Compound & Symmetry & Case & Method & Result \\
\hline
K$_3$SbSe$_3$S & No. 161 & gap: HSE06, wavelength: 589, thickness: 500 & r2SCAN+rVV10 with independent particles and HSE06's gap & polarization-dependent absorption edge shift 0.09 eV; abs. coeff. (589 nm) 0.00 per μm; theoretical maximum solar cell efficiency for a film 500 nm thick 4.5 %; IPA optical dielectric constant 4.59 \\
BaSn2S5 & Fd-3m & - & r2SCAN+rVV10 with independent particles and HSE06's gap & polarization-dependent absorption edge shift 0.00 eV; abs. coeff. (589 nm) 0.00 per μm \\
YPt2Al & Fm-3m & - & r2SCAN & D$_{calc}$ 11.74 g cm⁻³; cohesive energy per atom 5.81 eV per atom; electronic DOS g(E$_F$) 0.434 per eV per atom \\
ThAuSn & No. 186 & - & the learned potential PET-MAD, at its own relaxed structure and not DFT's & V$_0$ (MLIP-relaxed structure) 25.62 A^3/atom; MLIP formation energy (MLIP-relaxed structures) -0.731 eV per atom; machine-learned force field energy above the hull of competing phases at MLFF-optimised geometries 37 meV atom⁻¹ \\
Sc$_3$As$_2$S & No. 139 & - & r2SCAN & electrical resistivity at 300 K 18.9 μΩ·cm \\
hexagonal PdTe & - & - & r2SCAN+rVV10 & net magnetic moment μ 0.00 μB per atom \\
MgZn$_2$P$_2$ & No. 164 & temperature: 300, grain: 50 & Boltzmann equation in PET-MAD (on a structure that the potential relaxed and DFT didn't) & average lattice thermal conductivity at room temperature from the Boltzmann transport equation with a machine-learned potential 3.10 W/(m·K); largest principal value of the lattice thermal conductivity tensor at room temperature (machine learning interatomic potential, phonon BTE) 3.30 W/(m·K); κ$_L$ along the lowest-κ direction at room temperature (MLIP, BTE) 2.80 W/(m·K); MLIP-based Boltzmann-transport lattice thermal conductivity anisotropy (highest/lowest direction) at room temperature 1.18; average isotopically pure lattice thermal conductivity at room temperature (BTE, machine-learning potential) 3.20 W/(m·K); mean relative phonon linewidth at room temperature (BTE, machine-learning potential) 4.5 % \\
K$_2$Cu$_2$Te$_5$ & No. 63 & - & r2SCAN+rVV10 & heat of formation -0.51 eV per atom \\
KBr$_2$Cl & No. 12 & - & r2SCAN+rVV10, harmonic & r2SCAN frequency of the lowest optical mode at Γ (negative values denote imaginary frequencies) 26 cm^-1; ω$_{max}$(Γ) (r2SCAN, no LO-TO splitting) 246 cm^-1; r2SCAN frequency of the softest cell-doubling mode (imaginary shown as negative) 16 cm^-1; softest unstable phonon frequency calculated with the r2SCAN functional (negative, or 0 if there is none) 0 cm^-1; highest r2SCAN phonon frequency 257 cm^-1; mean vibrational frequency from the r²SCAN functional 106 cm^-1 \\
Hf2TcCuSb2 & P-4m2 & - & PBE & volume per atom 20.9 A^3/atom \\
Li$_3$N & No. 191 & - & r2SCAN & net magnetic moment μ 0.00 μB per atom \\
Mg$_3$GeTe & No. 156 & - & a learned potential, which relaxed it where DFT didn't & relaxed volume (MLIP only) 24.62 A^3/atom; ΔE$_f$ (MLIP-only relaxation) -0.511 eV per atom; ΔE$_{hull}$ from MLFF-only structural relaxation 115 meV atom⁻¹ \\